Simulation summary

Crystal & Space group & Method & Electron mean free path λ at room temperature (r2SCAN) [nm] \\
\hline
Au$_2$CdRb$_2$ & Immm, no. 71 & phonons alone in r2SCAN, at 300 K & 10.6 \\
Heusler Ru2TiAl & Fm-3m & phonons alone in r2SCAN, at 300 K & 4.1 \\
Cu$_2$Si$_2$Sr & I4/mmm, no. 139 & phonons alone in r2SCAN, at 300 K & 12.7 \\
BaSn & Cmcm & phonons alone in r2SCAN, at 300 K & 13.2 \\
AuSiYb & Imm2, no. 44 & phonons alone in r2SCAN, at 300 K & 9.9 \\
LaCl2 & I4/mmm & phonons alone in r2SCAN, at 300 K & 9.3 \\
CdSnY & I4/mmm, no. 139 & phonons alone in r2SCAN, at 300 K & 15.3 \\
BePt$_3$ & P4/mmm, no. 123 & phonons alone in r2SCAN, at 300 K & 9.6 \\